tetragonal double perovskite WCdSr2O6; r2SCAN meta-GGA (remark: has imaginary modes); electronic contribution to the dielectric constant: 4.32; refractive index (RI): 2.08; optical birefringence: 0.014; electronic zero-frequency reflectivity R(0): 0.123; electronic part of the polarisability (α_el): 17.1 Å³ per formula unit; highest infrared-active longitudinal optical mode frequency: 757 cm^-1
CdC2O2N2H6I2 (P-1); r2SCAN and r2SCAN+rVV10; electronic contribution to the dielectric constant: 3.16; ionic dielectric constant ε_ion: 2.97; refractive index (RI): 1.78; optical birefringence: 0.124; electronic zero-frequency reflectivity R(0): 0.078; electronic part of the polarisability (α_el): 22.5 Å³ per formula unit
natisite-type TiLi2GeO5; r2SCAN meta-GGA (remark: has imaginary modes); electronic contribution to the dielectric constant: 3.49; refractive index (RI): 1.87; optical birefringence: 0.083; electronic zero-frequency reflectivity R(0): 0.092; electronic part of the polarisability (α_el): 10.5 Å³ per formula unit; highest infrared-active longitudinal optical mode frequency: 932 cm^-1
M'-YTaO4 (P2/c); r2SCAN meta-GGA; electronic contribution to the dielectric constant: 4.30; ionic dielectric constant ε_ion: 11.5; refractive index (RI): 2.07; optical birefringence: 0.087; electronic zero-frequency reflectivity R(0): 0.122; electronic part of the polarisability (α_el): 9.21 Å³ per formula unit
Mo2K3O7Br (P63/mmc); r2SCAN meta-GGA; electronic contribution to the dielectric constant: 2.86; ionic dielectric constant ε_ion: 5.27; refractive index (RI): 1.69; optical birefringence: 0.036; electronic zero-frequency reflectivity R(0): 0.066; electronic part of the polarisability (α_el): 22.3 Å³ per formula unit
calcium gold tin selenide (CaAu2SnSe4) (I222); r2SCAN and r2SCAN+rVV10; electronic contribution to the dielectric constant: 7.21; ionic dielectric constant ε_ion: 5.46; refractive index (RI): 2.69; optical birefringence: 0.438; electronic zero-frequency reflectivity R(0): 0.209; electronic part of the polarisability (α_el): 34.9 Å³ per formula unit
La3FeGaS7 (P63); r2SCAN and HSE06; electronic contribution to the dielectric constant: 6.31; ionic dielectric constant ε_ion: 11.6; refractive index (RI): 2.51; optical birefringence: 0.018; electronic zero-frequency reflectivity R(0): 0.185; electronic part of the polarisability (α_el): 41.9 Å³ per formula unit
Ga2SiTe (I-42d); HSE06 hybrid DFT; electronic contribution to the dielectric constant: 11.4; refractive index (RI): 3.37; optical birefringence: 0.031; electronic zero-frequency reflectivity R(0): 0.295; electronic part of the polarisability (α_el): 18.9 Å³ per formula unit
MnZrF6·5H2O (C2); r2SCAN+U+rVV10 and HSE06; electronic contribution to the dielectric constant: 2.20; ionic dielectric constant ε_ion: 4.58; refractive index (RI): 1.48; optical birefringence: 0.027; electronic zero-frequency reflectivity R(0): 0.038; electronic part of the polarisability (α_el): 14.4 Å³ per formula unit
cubic Mg3P2; r2SCAN meta-GGA; electronic contribution to the dielectric constant: 6.41; ionic dielectric constant ε_ion: 4.56; refractive index (RI): 2.53; optical birefringence: 0.000; electronic zero-frequency reflectivity R(0): 0.188; electronic part of the polarisability (α_el): 16.6 Å³ per formula unit
FeAs4 (C2/m); r2SCAN meta-GGA; electronic contribution to the dielectric constant: 21.1; ionic dielectric constant ε_ion: 4.47; refractive index (RI): 4.59; optical birefringence: 0.374; electronic zero-frequency reflectivity R(0): 0.412; electronic part of the polarisability (α_el): 18.8 Å³ per formula unit
GeSi3O8 (P3221); r2SCAN meta-GGA; electronic contribution to the dielectric constant: 2.50; ionic dielectric constant ε_ion: 2.32; refractive index (RI): 1.58; optical birefringence: 0.012; electronic zero-frequency reflectivity R(0): 0.051; electronic part of the polarisability (α_el): 12.3 Å³ per formula unit
La2S3O12 (C2/c); r2SCAN meta-GGA; electronic contribution to the dielectric constant: 2.74; ionic dielectric constant ε_ion: 5.89; refractive index (RI): 1.66; optical birefringence: 0.051; electronic zero-frequency reflectivity R(0): 0.061; electronic part of the polarisability (α_el): 22.1 Å³ per formula unit
zinc chromium nitride (Zn2CrN3) (Cmc21); HSE06 hybrid DFT; electronic contribution to the dielectric constant: 8.41; refractive index (RI): 2.90; optical birefringence: 0.090; electronic zero-frequency reflectivity R(0): 0.237; electronic part of the polarisability (α_el): 11.5 Å³ per formula unit
sodium copper oxide (NaCuO2) (C2/m); HSE06 hybrid DFT; electronic contribution to the dielectric constant: 4.56; refractive index (RI): 2.14; optical birefringence: 1.173; electronic zero-frequency reflectivity R(0): 0.131; electronic part of the polarisability (α_el): 5.90 Å³ per formula unit
Fe2SeS (P4mm); r2SCAN+rVV10 and HSE06; electronic contribution to the dielectric constant: 11.5; ionic dielectric constant ε_ion: 0.43; refractive index (RI): 3.39; optical birefringence: 1.672; electronic zero-frequency reflectivity R(0): 0.296; electronic part of the polarisability (α_el): 14.6 Å³ per formula unit
BaSrMgP2 (Cmc21); r2SCAN and r2SCAN+rVV10; electronic contribution to the dielectric constant: 7.36; ionic dielectric constant ε_ion: 7.34; refractive index (RI): 2.71; optical birefringence: 0.081; electronic zero-frequency reflectivity R(0): 0.213; electronic part of the polarisability (α_el): 22.9 Å³ per formula unit
CuSrSi4O10 (P4/ncc); r2SCAN and HSE06; electronic contribution to the dielectric constant: 2.57; ionic dielectric constant ε_ion: 3.16; refractive index (RI): 1.60; optical birefringence: 0.049; electronic zero-frequency reflectivity R(0): 0.053; electronic part of the polarisability (α_el): 17.5 Å³ per formula unit [measured: refractive index 1.59 (wesselsite, at 589 nm, along c)]
KYbB4H16 (C2/c); HSE06 hybrid DFT; electronic contribution to the dielectric constant: 2.28; refractive index (RI): 1.51; optical birefringence: 0.002; electronic zero-frequency reflectivity R(0): 0.041; electronic part of the polarisability (α_el): 17.7 Å³ per formula unit
TlIn3F10 (Pmma); r2SCAN meta-GGA (remark: has imaginary modes); electronic contribution to the dielectric constant: 2.55; refractive index (RI): 1.60; optical birefringence: 0.005; electronic zero-frequency reflectivity R(0): 0.053; electronic part of the polarisability (α_el): 16.8 Å³ per formula unit; highest infrared-active longitudinal optical mode frequency: 587 cm^-1
Ge2OF4 (Cc); HSE06 hybrid DFT; electronic contribution to the dielectric constant: 2.33; refractive index (RI): 1.53; optical birefringence: 0.040; electronic zero-frequency reflectivity R(0): 0.044; electronic part of the polarisability (α_el): 8.39 Å³ per formula unit
cesium indium sulfide (Cs4In2S5) (P-1); r2SCAN and r2SCAN+rVV10; electronic contribution to the dielectric constant: 3.81; ionic dielectric constant ε_ion: 5.40; refractive index (RI): 1.95; optical birefringence: 0.124; electronic zero-frequency reflectivity R(0): 0.104; electronic part of the polarisability (α_el): 43.5 Å³ per formula unit
copper gallium aluminum selenide (Cu2GaAlSe4) (I-42m); r2SCAN meta-GGA; electronic contribution to the dielectric constant: 8.22; ionic dielectric constant ε_ion: 2.22; refractive index (RI): 2.87; optical birefringence: 0.082; electronic zero-frequency reflectivity R(0): 0.233; electronic part of the polarisability (α_el): 29.3 Å³ per formula unit [measured: CuAl0.5Ga0.5Se2 (alloy, I-42d): electronic permittivity 5.44 (single crystal, along c, from reflectivity at 3000-4000 cm-1, infrared reflectivity)]
Ba2GeTe4 (Ama2); HSE06 hybrid DFT; electronic contribution to the dielectric constant: 6.75; refractive index (RI): 2.60; optical birefringence: 0.113; electronic zero-frequency reflectivity R(0): 0.197; electronic part of the polarisability (α_el): 42.5 Å³ per formula unit
zinc indium chromium sulfide (Zn2InCr3S8) (R-3m); HSE06 hybrid DFT; electronic contribution to the dielectric constant: 7.13; refractive index (RI): 2.67; optical birefringence: 0.073; electronic zero-frequency reflectivity R(0): 0.207; electronic part of the polarisability (α_el): 42.2 Å³ per formula unit
GaRuO4 (P21/c); r2SCAN and PBEsol+U; electronic contribution to the dielectric constant: 11.8; ionic dielectric constant ε_ion: 18.4; refractive index (RI): 3.43; optical birefringence: 0.537; electronic zero-frequency reflectivity R(0): 0.301; electronic part of the polarisability (α_el): 11.6 Å³ per formula unit
CdSiN2 (I-42d); HSE06 hybrid DFT; electronic contribution to the dielectric constant: 5.11; refractive index (RI): 2.26; optical birefringence: 0.057; electronic zero-frequency reflectivity R(0): 0.149; electronic part of the polarisability (α_el): 6.49 Å³ per formula unit
SrCa3Si2 (Pmc21); r2SCAN meta-GGA; electronic contribution to the dielectric constant: 12.4; ionic dielectric constant ε_ion: 13.0; refractive index (RI): 3.52; optical birefringence: 0.089; electronic zero-frequency reflectivity R(0): 0.310; electronic part of the polarisability (α_el): 32.8 Å³ per formula unit
InAsO4 (Cmcm); HSE06 hybrid DFT; electronic contribution to the dielectric constant: 3.26; refractive index (RI): 1.81; optical birefringence: 0.004; electronic zero-frequency reflectivity R(0): 0.082; electronic part of the polarisability (α_el): 8.06 Å³ per formula unit
HgF2 (Fm-3m); r2SCAN meta-GGA; electronic contribution to the dielectric constant: 3.40; ionic dielectric constant ε_ion: 7.25; refractive index (RI): 1.84; optical birefringence: 0.000; electronic zero-frequency reflectivity R(0): 0.088; electronic part of the polarisability (α_el): 4.53 Å³ per formula unit
BiAsF8 (P21/m); HSE06 hybrid DFT; electronic contribution to the dielectric constant: 2.38; refractive index (RI): 1.54; optical birefringence: 0.068; electronic zero-frequency reflectivity R(0): 0.046; electronic part of the polarisability (α_el): 10.2 Å³ per formula unit
MnP4O12 (P21); r2SCAN+U and HSE06; electronic contribution to the dielectric constant: 2.78; ionic dielectric constant ε_ion: 2.89; refractive index (RI): 1.67; optical birefringence: 0.136; electronic zero-frequency reflectivity R(0): 0.063; electronic part of the polarisability (α_el): 21.0 Å³ per formula unit